{"compound": "hydroxylated monoclinic ZrO2(001), with 7.5 bridging OH per nm²", "system": "Cl atom (in Cl3Hf; bonded to Hf, and to Zr of the surface; accepting an H bond from O) of the adsorbed product of the step O-H* + HfCl4 → O-HfCl3* + HCl, coverage 0.93 per nm²", "method": "PBEsol ΔSCF on r²SCAN+rVV10 geometries", "remark": "its lab check passed, but had no case like this; the product may have lower forms", "Cl 2p3/2 binding energy (referenced to the vacuum level of the adsorbate-free surface, calibrated to one measured line) [eV]": 204.00}
{"compound": "amorphous InGaZnO_x (In/Ga/Zn molar ratio 5/1/6)", "system": "Zn atom (bonded to 4 O at 1.97 to 2.06 Å), non-defective cell, melt-quench realization 1", "method": "LAK on r²SCAN geometries", "remark": "such values missed their lab check; a learned potential made the glass", "QCC C_Q for Zn-67 [MHz]": 32.9}